Calculated properties

A neutral missing F atom (VF) (3-fold site) in hexagonal F5SiY3 (P-62m, no. 189) (27-atom cell) was studied in GGA-PBEsol (remark: doubtful), where its net spin magnetization integrated over the cell equals 0.332 μB and its maximum spin magnetic moment on a single atom equals 0.054 μB.
Within GGA-PBE, a neutral Ta vacancy (site 1 of 2) in LaYTa2O8 (C2) (24-atom cell) is found to have a net spin magnetization integrated over the cell of 1 μB and a maximum spin magnetic moment on a single atom of 0.398 μB.
Substitutional P on the O site (PO) (site 1 of 4) in orthorhombic lanthanum orthotantalate (6.25% P) was studied in r²SCAN, where its net spin magnetization integrated over the cell equals 1 μB and its maximum spin magnetic moment on a single atom equals 0.326 μB.
Within PBE+D3(BJ), substitutional Cu on the Zn site (CuZn) (site 3 of 4) in trigonal MgO2Zn (P3m1, no. 156) (1 in 12) is found to have a net spin magnetization integrated over the cell of 1 μB and a maximum spin magnetic moment on a single atom of 0.602 μB.
Within GGA-PBE, triclinic P2S13Zn15 (P1, no. 1) (close pair) (remark: doubtful) is found to have a net spin magnetization integrated over the cell of 0.109 μB, a maximum spin magnetic moment on a single atom of 0.020 μB and a defect–defect interaction energy (negative if attractive) of -0.517 eV.
Within GGA-PBEsol, substitutional Sn on the In site (SnIn) (site 1 of 2) in rhombohedral AlGaIn2S6 (R3, no. 146) (1 in 6) (remark: doubtful) is found to have a net spin magnetization integrated over the cell of 0.249 μB and a maximum spin magnetic moment on a single atom of 0.045 μB.
Within GGA-PBE, a neutral missing Ce atom (VCe) in hexagonal AsCeNi (P6_3/mmc, no. 194) (24-atom cell) is found to have a net spin magnetization integrated over the cell of 3.719 μB and a maximum spin magnetic moment on a single atom of 0.495 μB.
Within GGA-PBE, Cu substituting for Mg in MgSiO3 (P-1) (1 in 6) is found to have a net spin magnetization integrated over the cell of 1 μB and a maximum spin magnetic moment on a single atom of 0.640 μB.
Within PBEsol+D3(BJ), a neutral Ga vacancy (site 3 of 3) in Ga3AlS6 (Cm) (30-atom cell) is found to have a net spin magnetization integrated over the cell of 0.990 μB and a maximum spin magnetic moment on a single atom of 0.330 μB.
A neutral native I interstitial (I(i)) in rhombohedral CsIO3 (caesium iodate) (R3m, no. 160) (35-atom cell) was studied in GGA-PBEsol, where its net spin magnetization integrated over the cell equals 1 μB and its maximum spin magnetic moment on a single atom equals 0.328 μB.
P substituting for O (site 1 of 2) in YInO3 (R32) (1 in 18) was studied in GGA-PBE, where its net spin magnetization integrated over the cell equals 1 μB and its maximum spin magnetic moment on a single atom equals 0.442 μB.
Within DFT-LDA, substitutional N on the O site (NO) in ZnO (zinc monoxide) (1 in 18) (remark: doubtful: the moment doesn't fit the electron count, so bands are partly filled on this k-mesh) is found to have a net spin magnetization integrated over the cell of 0.850 μB and a maximum spin magnetic moment on a single atom of 0.230 μB.